Calculated properties

Ba2AgAl [P21/m] / r2SCAN / imaginary dielectric function ε2 (interband only) at 3 eV: 6.7 / imaginary dielectric function ε2 (interband only) at 5 eV: 2.8
Ag6ZnSb [P-1] / r2SCAN / imaginary dielectric function ε2 (interband only) at 0.5 eV: 59 / imaginary dielectric function ε2 (interband only) at 0.75 eV: 44 / imaginary dielectric function ε2 (interband only) at 1 eV: 42 / imaginary dielectric function ε2 (interband only) at 1.25 eV: 36 / imaginary dielectric function ε2 (interband only) at 1.5 eV: 31 / imaginary dielectric function ε2 (interband only) at 2 eV: 20
BaAg₂SnAs (barium silver tin arsenide) [No. 107] / r²SCAN+rVV10 / imaginary dielectric function ε2 (interband only) at 3 eV: 10 / imaginary dielectric function ε2 (interband only) at 5 eV: 6.6
Zr-Nb-Cu compound ZrNbCu [No. 129] / r2SCAN / imaginary dielectric function ε2 (interband only) at 3 eV: 20 / imaginary dielectric function ε2 (interband only) at 5 eV: 12
BaRh₆B₄ (barium rhodium boride) [No. 191] / r2SCAN / imaginary dielectric function ε2 (interband only) at 0.5 eV: 13 / imaginary dielectric function ε2 (interband only) at 0.75 eV: 15 / imaginary dielectric function ε2 (interband only) at 1 eV: 18 / imaginary dielectric function ε2 (interband only) at 1.25 eV: 22 / imaginary dielectric function ε2 (interband only) at 1.5 eV: 25 / imaginary dielectric function ε2 (interband only) at 2 eV: 16
Zr6RuO [P-1] / r2SCAN / imaginary dielectric function ε2 (interband only) at 3 eV: 18 / imaginary dielectric function ε2 (interband only) at 5 eV: 9.0
Sr-Ag-Ga compound SrAg₃Ga₉ [No. 12] / r2SCAN / imaginary dielectric function ε2 (interband only) at 3 eV: 13 / imaginary dielectric function ε2 (interband only) at 5 eV: 3.0
CaNbGe (calcium niobium germanide) [No. 129] / r2SCAN / imaginary dielectric function ε2 (interband only) at 3 eV: 19 / imaginary dielectric function ε2 (interband only) at 5 eV: 6.1
CaEu2Cu2O6 [C2/c] / r²SCAN+U / imaginary dielectric function ε2 (interband only) at 3 eV: 2.1 / imaginary dielectric function ε2 (interband only) at 5 eV: 1.7
NiPd₃Sb₂ (nickel palladium antimonide) [No. 36] / r2SCAN / imaginary dielectric function ε2 (interband only) at 3 eV: 10 / imaginary dielectric function ε2 (interband only) at 5 eV: 7.9
Rh5PtZn6 [Cmmm] / r2SCAN / imaginary dielectric function ε2 (interband only) at 3 eV: 11 / imaginary dielectric function ε2 (interband only) at 5 eV: 4.7
GaTaSe₂ (gallium tantalum selenide) [No. 187] / r2SCAN / imaginary dielectric function ε2 (interband only) at 0.5 eV: 27 / imaginary dielectric function ε2 (interband only) at 0.75 eV: 36 / imaginary dielectric function ε2 (interband only) at 1 eV: 19 / imaginary dielectric function ε2 (interband only) at 1.25 eV: 7.4 / imaginary dielectric function ε2 (interband only) at 1.5 eV: 5.4 / imaginary dielectric function ε2 (interband only) at 2 eV: 11